Computed values

Within r²SCAN with HSE06 band edges, a Fe_Mg center in MgZn₂S₃ in Imm2, no. 44 is found to have an unpaired-spin count for q = +1 of 5, an unpaired-spin count for q = 0 of 4 and an unpaired-spin count for q = -1 of 3.
O vacancy in BaY2O4 in Pnma (site 4c at 0.07 0.25 0.57) was studied in r²SCAN with HSE06 band edges (remark: further charges may be stable), where its unpaired-spin count for q = +2 equals 0.00, its unpaired-spin count for q = +1 equals 1 and its unpaired-spin count for q = 0 equals 0.00.
Within r²SCAN with HSE06 band edges, a Li_Ca center in Sr₂CaO₃ in P3̄m1, no. 164 is found to have an unpaired-spin count for q = +2 of 1, an unpaired-spin count for q = +1 of 0.00, an unpaired-spin count for q = 0 of 1 and an unpaired-spin count for q = -1 of 0.00.
Within r²SCAN with HSE06 band edges, a Si_Al center in AlVO₄ in I4̄, no. 82 (remark: further charges may be stable) is found to have an unpaired-spin count for q = +1 of 0.00 and an unpaired-spin count for q = 0 of 1.
Within r²SCAN+rVV10 with HSE06 band edges, a V_Cd center in Cd₃ZnTe₄ in I4̄2m, no. 121 (on the 2a site, fractional coordinates 0, 0, 0) is found to have an unpaired-spin count for q = +2 of 0.00, an unpaired-spin count for q = 0 of 0.00, an unpaired-spin count for q = -1 of 1 and an unpaired-spin count for q = -2 of 0.00.
Within r²SCAN with HSE06 band edges, a V_In center in Ag₂InGaS₄ in I4̄, no. 82 (remark: further charges may be stable) is found to have an unpaired-spin count for q = +3 of 0.00, an unpaired-spin count for q = +2 of 1, an unpaired-spin count for q = +1 of 0.00, an unpaired-spin count for q = -1 of 2, an unpaired-spin count for q = -2 of 1 and an unpaired-spin count for q = -3 of 0.00.
A V_C center in CsSeCN in Pnma, no. 62 was studied in r²SCAN+rVV10 with HSE06 band edges, where its unpaired-spin count for q = +1 equals 1, its unpaired-spin count for q = 0 equals 2, its unpaired-spin count for q = -1 equals 1 and its unpaired-spin count for q = -2 equals 0.00.
Within r²SCAN with HSE06 band edges, a V_O center in K₄Nb₈SiO₁₈(PO₄)₄ in P4̄m2, no. 115 (Wyckoff 4j, x = 0.13, y = 0, z = 0.35) (remark: further charges may be stable; By its imaginary polar vibration the perfect crystal would distort at 0 K, and these numbers are for the undistorted form) is found to have an unpaired-spin count for q = +2 of 0.00 and an unpaired-spin count for q = +1 of 1.
A V_P center in In₇GaP₈ in F4̄3m, no. 216 (Wyck. 16e, frac. coords [0.88, 0.88, 0.88]) was studied in r²SCAN+rVV10 with HSE06 band edges, where its unpaired-spin count for q = +1 equals 0.00, its unpaired-spin count for q = 0 equals 1 and its unpaired-spin count for q = -1 equals 0.00.
Within r²SCAN with HSE06 band edges, a Li_Be center in Zn₃BeSe₄ in I4̄2m, no. 121 is found to have an unpaired-spin count for q = 0 of 1 and an unpaired-spin count for q = -1 of 0.00.
Within r²SCAN+rVV10 with HSE06 band edges, a Sb_Ge center in AgInGeTe₄ in I4̄, no. 82 (remark: further charges may be stable) is found to have an unpaired-spin count for q = +1 of 0.00 and an unpaired-spin count for q = 0 of 1.
Al on Sb's site in Cs3Al2Sb3 in P21/m (site 2e at 0.32 0.25 0.46) was studied in r²SCAN+rVV10 with HSE06 band edges, where its unpaired-spin count for q = +2 equals 0.00, its unpaired-spin count for q = +1 equals 1, its unpaired-spin count for q = 0 equals 0.00 and its unpaired-spin count for q = -1 equals 1.
A Mg_W center in Mg₃WN₄ in Pmn2₁, no. 31 was studied in r²SCAN with HSE06 band edges, where its unpaired-spin count for q = -3 equals 1 and its unpaired-spin count for q = -4 equals 0.00.
Within r²SCAN with HSE06 band edges, a V_Ca center in Ca₂Ta₂O₇ in C2/m, no. 12 is found to have an unpaired-spin count for q = +3 of 1, an unpaired-spin count for q = +1 of 1, an unpaired-spin count for q = 0 of 0.00, an unpaired-spin count for q = -1 of 1 and an unpaired-spin count for q = -2 of 0.00.
Within r²SCAN+rVV10 with HSE06 band edges, an Oᵢ center in dehydroxylated pyrophyllite (Al₂Si₄O₁₁) in P1̄, no. 2 (remark: further charges may be stable) is found to have an unpaired-spin count for q = 0 of 0.00, an unpaired-spin count for q = -1 of 1 and an unpaired-spin count for q = -2 of 0.00.
A V_O center in orthorhombic LaGaO₃ (8d: 0.23, 0.54, 0.73) was studied in r²SCAN with HSE06 band edges (remark: further charges may be stable), where its unpaired-spin count for q = +2 equals 0.00, its unpaired-spin count for q = +1 equals 1, its unpaired-spin count for q = 0 equals 0.00 and its unpaired-spin count for q = -2 equals 0.00.